First-principles data

NbMoAs2 (10-10) [P-3m1], 11.5-Å-thick slab; RPBE (remark: doubtful: it includes the strain energy of another functional's geometry); surface energy 1.17 J m⁻²
NiMn5Co6Fe4 [Fmmm]; GGA-PBE (remark: doubtful); mean Mn–neighbor distance (12 nearest neighbors) 2.503 Å
Al2PAs [Pmc2_1]; GGA-PBEsol; average volume per atom 21.6 Å3/atom
MoTi3S8 [Cmmm]; GGA-PBE; cell parameter a 8.315 Å; b 8.393 Å; c-axis lattice parameter 6.696 Å; D_calc 3.525 g/cm3; average nearest-neighbor distance 2.369 Å; mean Mo–neighbor distance (6 nearest neighbors) 2.405 Å
Al2CoRh [P4/mmm]; GGA-PBE; heat of formation -0.83 eV per atom
WCu2S2Se2 [Cmm2], two-dimensional structure, 1L; optB88-vdW; calculated E_gap 1.49 eV
Al3NiPt (11-20) [P3m1], 8.3-Å-thick slab; r2SCAN+rVV10; DOS within ~0.2 eV of E_F 0.313 states/eV per atom
Mg2BeS2Se [P3m1], neutral antisite magnesium on the beryllium sublattice (MgBe), 24-atom cell, chemical potentials of the pure elements; MACE-MPA-0 (machine-learned potential); ΔE_f -1.53 eV
MoTaS4, iron substitutional on molybdenum (FeMo) in a sheet, with 25% iron; GGA-PBEsol (remark: doubtful); DOS within ~0.4 eV of E_F 0.281 states/eV per atom
Zn4HgCd3Se8 [R3m]; GGA-PBE; cell parameter a 8.424 Å; c-axis lattice parameter 20.82 Å
Ga8Se5S3 [P3m1], Fe substituting for Ga (site 7 of 8), 1 in 24; PET-OMat-S+D3(BJ) (machine-learned potential); substitutional energy 1.82 eV
SnCu6Si [Pmm2]; GGA-PBE; DOS within ~0.4 eV of E_F 0.255 states/eV per atom
moganite (silicon(IV) oxide); r²SCAN; calculated E_gap 6.58 eV; vs measured: SiO2 (phase not stated): band gap = 9.0 eV (indirect)
Ni3PdCo3Fe [P4mm]; GGA-PBE; net spin moment 1.30 μB/atom
MoWTe4 [Pmmn], two-dimensional structure, 1L; DFT-LDA; cleaving energy 0.34 J m⁻²
Al3NP2 [Pm]; TPSS (remark: doubtful: it includes the strain energy of another functional's geometry); heat of formation -0.72 eV per atom
Sr3Ca5 [I4/mmm]; SevenNet-l3i5 (machine-learned potential); K_0 14 GPa
AlCuNi (11-20) [P3m1], 5.3-Å-thick slab; GGA-PBEsol; surface energy 1.82 J m⁻²
TiTaSiGe [Pmn21], (100) surface, 3.5 Å film; GGA-PBE; average nearest-neighbor distance 2.571 Å; vertical distance between the film's topmost and bottommost nuclei 2.162 Å; separation of the closest pair of atoms 2.545 Å
Ge3C [P3m1], bismuth substitutional on germanium (BiGe) (site 6 of 6), on 1 of 24 sublattice sites; r²SCAN (remark: doubtful: it includes the strain energy of another functional's geometry); substitutional energy 2.33 eV
GaZnNi2, (110)-oriented film, thickness ~8 Å, Pb replacing the outermost Ga atoms; GGA-PBEsol; DOS within ~0.2 eV of E_F 0.586 states/eV per atom
HfZrCN [P3m1], (11-20) surface, 8.0 Å film; PET-MAD-S 1.6 (machine-learned potential); surface energy 3.00 J m⁻²
Al3Ga3Sb2P4 [Cm]; GGA-PBEsol; average volume per atom 22.8 Å3/atom
Al2InP2As (100) [Imm2], 4.0-Å-thick slab; GGA-PBEsol; E_vac − E_CBM 3.76 eV